{"compound": "Rh(Me-amd)(CO)₂/Zn(C₂H₅)₂ process for thermal Rh ALD on Rh(111)", "system": "doses: 10 Pa for 2 s then 100 Pa for 10 s, with 5 s purges, Me-amd: N,N'-dimethylacetamidinate", "method": "a mean-field microkinetic model on optB88-vdW//rev-vdW-DF2 (worse than guessing on published processes)", "remark": "this model missed its lab check; the model has no sink for the precursor's carbon, so any that stays limits growth; no growth of Rh, with solid C favoured; that may be false, as this functional puts deposition too far uphill", "net Rh growth per cycle (100 °C) [atoms/nm²]": 0.00, "net Rh growth per cycle (200 °C) [atoms/nm²]": 0.00}
{"compound": "thermal ALD of RhSi on silicon-terminated RhSi(011) (MnP structure type, b < a < c) with RhH(PF₃)₄ as the precursor followed by the co-reactants SiCl₄ and then H₂", "system": "doses: 10 Pa for 2 s then 100 Pa for 10 s then 100 Pa for 10 s, with 5 s purges", "method": "a mean-field microkinetic model on RPBE//rev-vdW-DF2 (worse than guessing on published processes)", "remark": "this model missed its lab check; growth from the precursor alone may be false; no growth of RhSi; that may be false, as this functional puts deposition too far uphill", "net Rh growth per cycle (100 °C) [atoms/nm²]": 0.00, "net Si growth per cycle (100 °C) [atoms/nm²]": 0.00, "net Rh growth per cycle (200 °C) [atoms/nm²]": 0.00, "net Si growth per cycle (200 °C) [atoms/nm²]": 0.00, "net Rh growth per cycle (300 °C) [atoms/nm²]": 0.00, "net Si growth per cycle (300 °C) [atoms/nm²]": 0.00}